DFT results

Task: estimate the HSE06 result for Si on Ga's site with added H near the interface of Al2O3 on GaN(0001) (3.5 Å into the GaN from interface 1, the Ga face, (0001), of GaN against Al2O3) (remark: one site in one model; the passivant doesn't stay bonded at the defect; its depth differs with its charge; not checked against measurements).
Answer: passivation reaction energy (negative if exothermic) exchanging atoms with H2 molecules (Fermi level at mid-gap of GaN) 0.62 eV

Task: estimate the HSE06 result for an O vacancy with added H near the interface of SiO2 on the polar faces of 4H-SiC (5.0 Å into the amorphous SiO2 from interface 1, the Si face, (0001), of 4H-SiC against SiO2) (remark: one site in one model; not checked against measurements).
Answer: passivation reaction energy (negative if exothermic) exchanging atoms with H2 molecules (Fermi level at mid-gap of 4H-SiC) 0.24 eV

Q: What does HISS give for an N dangling bond plus added H (two Si back-bonds) near the Si₃N₄/GaN polar-face interfaces (interface 2, GaN (0001̄) (N face)/amorphous Si₃N₄, d = 2.5 Å into the Si₃N₄) (remark: one site in one model; a lower structure may be missing; not checked against measurements)?
A: The passivation reaction energy (negative if exothermic) exchanging atoms with H2 molecules (Fermi level at mid-gap of GaN) is -1.83 eV.

Q: What does r²SCAN give for P on Si's site with added H near the interface of SiO2 on Si(001) (model 3) (7.7 Å into the Si from interface 1) (remark: one site in one model; the passivant doesn't stay bonded at the defect; not checked against measurements)?
A: The passivation reaction energy (negative if exothermic) exchanging atoms with H2 molecules (Fermi level at mid-gap of Si) is 1.10 eV.

Q: What does HSE06 give for a near-interface O vacancy with H incorporated in an amorphous Al₂O₃/bixbyite In₂O₃(001) stack (z = 5.2 Å into amorphous Al₂O₃, with z = 0 at interface 1) (remark: one site in one model; the defect moves or rebonds away from this site; a lower structure may be missing; the passivant doesn't stay bonded at the defect; includes a wider rearrangement of the stack; not checked against measurements)?
A: The passivation reaction energy (negative if exothermic) exchanging atoms with H2 molecules (Fermi level at mid-gap of bixbyite In2O3) is -2.15 eV.

Task: estimate the HISS result for an O dangling bond (backed by one Ge) with added H near the interface of GeO2 on Ge(001) (5.0 Å into the amorphous GeO2 from interface 2) (remark: one site in one model; a lower structure may be missing; not checked against measurements).
Answer: passivation reaction energy (negative if exothermic) exchanging atoms with H2 molecules (Fermi level at mid-gap of Ge) -2.94 eV

Q: What does r²SCAN give for an interfacial N dangling bond backed by three Ga, with H added, in HfO₂/GaN(0001) (1.3 Å deep in GaN, interface 2, N-face (0001̄) GaN/HfO₂) (remark: one site in one model; a lower structure may be missing; not checked against measurements)?
A: The passivation reaction energy (negative if exothermic) exchanging atoms with H2 molecules (Fermi level at mid-gap of GaN) is -2.03 eV.

Task: estimate the r²SCAN result for an O-vacancy–H complex near the interface of non-crystalline Al₂O₃ on ZnO(112̄0) (z = 0.5 Å into amorphous Al₂O₃, with z = 0 at interface 1) (remark: one site in one model; a lower structure may be missing; the passivant doesn't stay bonded at the defect; its depth differs with its charge; not checked against measurements).
Answer: passivation reaction energy (negative if exothermic) exchanging atoms with H2 molecules (Fermi level at mid-gap of ZnO) -0.94 eV